Computed values

Task: estimate the GAM result for Ru4Au5 in I4/mmm, tetragonal.
Answer: mean atomic volume 16.4 A^3/atom

Task: estimate the GGA-PBEsol result for CaRhInSn in Cmc21, orthorhombic (at p = 2 GPa).
Answer: bulk modulus 88 GPa

Task: estimate the GW (G0W0 from r2SCAN) result for Na4AgI5 in R-3m, rhombohedral.
Answer: calculated band-gap energy 4.44 eV

Q: What does r²SCAN give for Co4N in Pm-3m?
A: The density of states within about 0.2 eV of the Fermi energy is 0.998 states/eV per atom, the spin polarisation near the Fermi level is -80.43 %, the Hill-averaged shear modulus GH is 69.97 GPa, the aggregate Young's modulus Y (VRH) is 190.7 GPa, the c11 is 428.1 GPa and the c12 is 132.8 GPa.